First-principles data

r²SCAN run on LaAu2Ga2 (space group P4/nmm), (112) surface finished: work function Φ = 3.9 eV